First-principles data

ClTeY (space group P4/nmm)
functional: MS2
formation enthalpy: -1.9 eV per atom

ordered Cs0.4Li0.6At (space group C2/m), +3.6% biaxial strain in the (100) plane
functional: PBEsol
theoretical band gap: 2.8 eV

plutonium trichloride (space group P63/m), +4.5% biaxial strain in the (0001) plane, other dimensions held
functional: PBEsol+SOC
magnetic moment per atom: 1.2 μB per atom

CdFe2Y3 (space group P4/mmm), on the lattice of Y3Fe2Zn
functional: r²SCAN
remark: doubtful: it relaxed to a cell whose proportions differ from the given one's by over 8%
electronic density of states near the Fermi level (within about 0.2 eV): 0.869 states/eV per atom
near-E_F spin polarization: -13.95 %
maximum local spin moment: 2.722 μ_B

Si4Ta4Ti3Zr (space group Amm2)
functional: PBEsol
remark: doubtful: it relaxed to a cell whose proportions differ from the given one's by over 8%
theoretical band gap: 0.0 eV

S2SeTeZn4 (space group Cm)
functional: LDA
lowest zone-centre optic mode frequency (negative when imaginary): 48.61 1/cm

HfZr3Br8 (space group R3m)
functional: r2SCAN+D3(BJ)
formation enthalpy: -1.7 eV per atom

Ca3Li2P4Zn2 (space group P-3m1)
functional: PET-OMat-S (machine-learned potential)
Voigt–Reuss–Hill shear modulus: 41.99 GPa
modulus of elasticity (Hill average): 101.1 GPa
elastic stiffness coefficient c11: 127.1 GPa
elastic stiffness coefficient c12: 30.18 GPa
elastic stiffness coefficient c13: 29.24 GPa
elastic stiffness coefficient c33: 87.96 GPa